With RPBE, we obtain for Y2V2AlSb [Amm2] (remark: not the ground state) an electronic density of states near the Fermi level (within about 0.2 eV) of 0.837 states/eV per atom, a DOS spin polarization near EF of -2.95 % and a maximum local spin moment of 1.799 μ_B.